DFT results

- SrZn5 in P6/mmm, hexagonal: hybrid DFT (HSE06) (remark: without LO-TO splitting) highest-frequency Γ mode without LO–TO splitting 201 cm-1
- Sc3Zr in Pmm2, orthorhombic: DFT (LDA) average DOS within approximately ±0.2 eV of the Fermi level 1.780 states/eV per atom, average v_F 1.750 10⁵ m/s
- InAl5As6 in R3, rhombohedral: DFT (r2SCAN) V/N 23.7 Å3/atom
- Ca5SeS3Te in Cm: rev-vdW-DF2 hole effective mass m_h* harmonically averaged over directions 0.480 mₑ
- In7N2P4As in R3m, -0.75% uniaxial strain along [11-20]: hybrid DFT (HSE06) theoretical minimum direct band gap 0.208 eV, strain energy 0.022 meV/atom, applied uniaxial stress (σ > 0 for tension) -0.626 GPa
- CaPbTi2O6 in Pmm2, orthorhombic: DFT (PBEsol) (remark: doubtful) average electron effective mass 0.85 mₑ
- SrAu2MgSn in I-4m2, tetragonal: r2SCAN+SOC formation energy per atom -0.68 eV/atom
- Sn2Si3C3 in Pm, monoclinic: hybrid DFT (HSE06) theoretical bandgap 0.00 eV
- In3AlP3N in Pmm2, orthorhombic: DFT (LDA) average DOS within approximately ±0.2 eV of the Fermi level 0.037 states/eV per atom
- NaLiSe in F-43m: DFT (r2SCAN) ρ 2.711 g/cc, mean nearest-neighbour distance 2.788 Å, cell parameter a 6.438 Å, mean bond length between the Li site and its 4 nearest neighbours 2.788 Å
- B3 beryllium sulfide, at a pressure of 3 GPa: Hartree-Fock theoretical minimum direct band gap 13.96 eV
- MgHf2In3 in P4/mmm: OFR2 average DOS within approximately ±0.4 eV of the Fermi level 0.496 states/eV per atom